Relaxed structures from a DFT study of a free-standing (011) film of 8 cation layers cut from monoclinic (P21/c) ZrO2; with 5 H2O taken up on each face per 38 Å² cell

They can include metastable forms, forms that only their symmetry keeps from distorting, and reference structures, such as a clean host or a free molecule. Many lattices were held, and may come from another functional. Learned potentials proposed many of the starting structures, and made any amorphous part.

A film (20 H, 42 O and 16 Zr atoms), relaxed in r2SCAN+rVV10:
78
Lattice="5.1297 0 0 0.84 7.3948 0 0 0 36" pbc="T T F"
H 2.941 2.01 7.011
O 3.429 1.895 7.831
H 4.366 0.351 8.168
H 2.75 1.592 8.504
O 5.692 7.149 8.768
H 0.514 0.283 9.055
H 0.987 5.559 9.118
H 3.368 3.588 9.15
H 1.163 2.097 9.49
O 0.996 4.675 9.556
O 1.661 1.285 9.653
H 5.14 4.495 9.685
O 3.647 4.018 9.971
H 4.768 7.308 10.336
H 4.917 3.074 10.815
O 3.535 0.047 11.223
O 0.546 2.922 11.431
Zr 2.234 4.455 11.483
O 1.66 6.443 11.667
Zr 1.756 0.985 11.783
O 2.893 2.619 12.372
O 3.929 4.959 12.499
Zr 5.164 6.519 13.023
O 0.229 1.117 13.314
Zr 4.639 3.134 13.425
O 1.107 4.6 13.472
O 2.61 0.172 13.602
O 3.487 3.709 14.976
O 5.786 6.579 15.089
Zr 1.392 0.677 15.178
O 0.689 2.72 15.29
Zr 1.764 4.687 15.524
O 2.974 6.258 16.071
O 3.093 1.25 16.195
Zr 4.266 2.813 16.795
O 5.338 4.782 17.021
Zr 4.689 6.823 17.073
O 0.29 0.913 17.178
O 2.533 3.798 17.355
O 3.521 7.379 18.65
O 4.924 2.87 18.828
Zr 1.365 4.354 18.933
O 5.846 6.396 18.984
Zr 0.948 0.97 19.211
O 2.122 2.533 19.811
O 3.08 4.92 19.934
Zr 4.291 6.49 20.482
O 4.526 1.063 20.715
Zr 3.822 3.106 20.827
O 5.398 4.599 20.916
O 1.728 0.074 21.029
O 2.604 3.612 22.403
O 4.948 6.578 22.532
Zr 0.575 0.65 22.579
O 4.985 2.667 22.691
Zr 0.89 4.66 22.983
O 2.125 6.22 23.506
O 2.321 1.165 23.634
Zr 3.459 2.799 24.222
O 4.395 4.736 24.337
Zr 3.819 6.724 24.523
O 4.668 0.862 24.574
O 1.68 3.738 24.784
H 0.297 0.71 25.19
H 1.288 3.872 25.671
O 2.408 7.161 26.034
H 0.917 6.683 26.319
O 3.557 2.5 26.352
O 5.061 6.502 26.449
H 4.056 1.69 26.514
H 1.845 0.198 26.855
H 5.07 5.62 26.889
H 4.704 3.502 26.958
O 5.496 4.03 27.247
H 2.468 2.189 27.498
H 0.853 3.43 27.843
O 1.789 1.881 28.17
H 2.277 1.76 28.989
